{"formula": "MgHgZn₂Te₄", "sg": "P4̄m2", "xc": "PBE+D3", "hole effective mass mh* harmonically averaged over directions [mₑ]": 0.212}
{"formula": "BaSrHf₂O₆", "sg": "P4/mmm", "case": "+1.2% uniaxial strain along [001]", "xc": "rev-vdW-DF2", "hole effective mass mh* harmonically averaged over directions [mₑ]": 1.163}
{"formula": "rutile HfO₂", "case": "+3% uniaxial strain along [110]", "xc": "DFT (PBEsol)", "hole effective mass mh* harmonically averaged over directions [mₑ]": 2.148, "ΔE vs. the undeformed cell [meV per atom]": 13.04, "axial stress under uniaxial loading (tensile positive) [GPa]": 11.35}
{"formula": "K₂BiSbS₄", "sg": "C2/m", "xc": "DFT (PBEsol)", "remark": "doubtful", "hole effective mass mh* harmonically averaged over directions [mₑ]": 2.056}
{"formula": "ordered MoSe₀.₅Te₁.₅", "sg": "P3m1", "case": "+1.2% biaxial strain in the (0001) plane", "xc": "rev-vdW-DF2", "hole effective mass mh* harmonically averaged over directions [mₑ]": 1.406, "ΔE vs. the undeformed cell [meV per atom]": 3.274, "mean biaxial stress (tension positive) [GPa]": 1.879}
{"formula": "InGaS2", "sg": "R3m", "case": "+1% biaxial strain in the (0001) plane", "xc": "r2SCAN+D4", "hole effective mass mh* harmonically averaged over directions [mₑ]": 0.342}
{"formula": "Mg₄TiSiO₈", "sg": "F4̄3m", "xc": "DFT (PBEsol)", "hole effective mass mh* harmonically averaged over directions [mₑ]": 2.143, "isotropic shear modulus μ (Hill approximation) [GPa]": 94.36, "Young's modulus (Voigt–Reuss–Hill average) [GPa]": 239.0, "elastic stiffness coefficient c11 [GPa]": 281.3, "elastic stiffness coefficient c12 [GPa]": 115.4}
{"formula": "CsPbBr₂I", "sg": "Amm2", "case": "+1.5% uniaxial strain along [100]", "xc": "DFT (PBE)", "hole effective mass mh* harmonically averaged over directions [mₑ]": 0.181}
{"formula": "MgZnGa₄O₈", "sg": "F4̄3m", "xc": "DFT-LDA", "hole effective mass mh* harmonically averaged over directions [mₑ]": 2.181}
{"formula": "ordered Ge₀.₆₂₅Si₀.₃₇₅", "sg": "R3m", "case": "+2.25% uniaxial strain along [0001]", "xc": "DFT-LDA", "hole effective mass mh* harmonically averaged over directions [mₑ]": 0.098, "ΔE vs. the undeformed cell [meV per atom]": 5.277, "axial stress under uniaxial loading (tensile positive) [GPa]": 3.445}
{"formula": "B₄NPAs₂", "sg": "P4̄2m", "xc": "DFT (PBEsol)", "remark": "doubtful: the gap is so narrow that the bands may be inverted", "hole effective mass mh* harmonically averaged over directions [mₑ]": 0.242}
{"formula": "CuInW₂O₈", "sg": "P2", "case": "-2% uniaxial strain along [001]", "xc": "DFT (PBE)", "remark": "doubtful", "hole effective mass mh* harmonically averaged over directions [mₑ]": 3.147}
{"formula": "Zn3S2Se", "sg": "Cm", "xc": "r2SCAN meta-GGA", "hole effective mass mh* harmonically averaged over directions [mₑ]": 0.441}
{"formula": "MgCdZn₄O₆", "sg": "P2/m", "xc": "mBJ", "remark": "doubtful", "hole effective mass mh* harmonically averaged over directions [mₑ]": 0.887}
{"formula": "ordered AlAs₀.₅Sb₀.₅", "sg": "R3m", "case": "-1.6% biaxial strain in the (0001) plane", "xc": "r2SCAN meta-GGA", "hole effective mass mh* harmonically averaged over directions [mₑ]": 0.223}
{"formula": "ordered Sn₀.₅Si₀.₅O₂", "sg": "C2", "xc": "vdW-DF-C09", "remark": "doubtful", "hole effective mass mh* harmonically averaged over directions [mₑ]": 4.956}
{"formula": "K₂GeF₆", "sg": "P3̄m1", "case": "-1.5% uniaxial strain along [0001]", "xc": "DFT-LDA", "remark": "doubtful", "hole effective mass mh* harmonically averaged over directions [mₑ]": 4.574}
{"formula": "Mg4S3Te", "sg": "P3m1", "xc": "AM05", "hole effective mass mh* harmonically averaged over directions [mₑ]": 0.472}
{"formula": "Sr₂InTaN₄", "sg": "C2/m", "xc": "DFT (PBE)", "hole effective mass mh* harmonically averaged over directions [mₑ]": 0.474}
{"formula": "ordered SnSe₀.₇₅Te₀.₂₅", "sg": "P4mm", "case": "on the lattice of Pb4Se3Te", "xc": "r2SCAN meta-GGA", "remark": "doubtful: the gap is so narrow that the bands may be inverted", "hole effective mass mh* harmonically averaged over directions [mₑ]": 0.140}
{"formula": "Hf2S3Se", "sg": "P3m1", "case": "at 4 GPa", "xc": "optB88-vdW", "remark": "doubtful: the gap is so narrow that the bands may be inverted", "hole effective mass mh* harmonically averaged over directions [mₑ]": 0.385}
{"formula": "PbZn₄Se₅", "sg": "Imm2", "xc": "DFT-LDA", "remark": "doubtful", "hole effective mass mh* harmonically averaged over directions [mₑ]": 1.020}
{"formula": "rutile (TiO₂)", "case": "-3% biaxial strain in the (001) plane", "xc": "GFN1-xTB (tight binding)", "hole effective mass mh* harmonically averaged over directions [mₑ]": 0.788, "ΔE vs. the undeformed cell [meV per atom]": 14.09, "mean biaxial stress (tension positive) [GPa]": -8.673, "expt.": "unstrained TiO2 (anatase, I41/amd): hole mass 0.8 m_e"}
{"formula": "InGa₂PAs₂", "sg": "Imm2", "case": "-1% biaxial strain in the (001) plane", "xc": "DFT (PBE)", "hole effective mass mh* harmonically averaged over directions [mₑ]": 0.085}
{"formula": "ordered Sb₂S₁.₅Se₁.₅", "sg": "Pm", "case": "+1% uniaxial strain along [010]", "xc": "DFT-LDA", "hole effective mass mh* harmonically averaged over directions [mₑ]": 0.879}
{"formula": "tetragonal perovskite BaTiO₃", "case": "at 5 GPa", "xc": "MS2", "remark": "doubtful", "hole effective mass mh* harmonically averaged over directions [mₑ]": 1.152}
{"formula": "Zn₆SSe₃Te₂", "sg": "P3m1", "xc": "r2SCAN meta-GGA", "hole effective mass mh* harmonically averaged over directions [mₑ]": 0.311}
{"formula": "BaSc₂ZrO₆", "sg": "R32", "xc": "DFT (PBEsol)", "hole effective mass mh* harmonically averaged over directions [mₑ]": 0.954}
{"formula": "Mg₂SnGeO₆", "sg": "R3", "xc": "DFT (PBE)", "remark": "doubtful", "hole effective mass mh* harmonically averaged over directions [mₑ]": 1.978}
{"formula": "BaSr₂O₃", "sg": "P3̄m1", "xc": "DFT (PBEsol)", "remark": "doubtful", "hole effective mass mh* harmonically averaged over directions [mₑ]": 1.093}
{"formula": "ordered In₀.₅Al₀.₅N", "sg": "P3m1", "xc": "DFT-LDA", "hole effective mass mh* harmonically averaged over directions [mₑ]": 0.448}
{"formula": "CdZnW₂O₈", "sg": "P2", "case": "+2.4% uniaxial strain along [100]", "xc": "DFT (PBEsol)", "remark": "doubtful", "hole effective mass mh* harmonically averaged over directions [mₑ]": 1.043}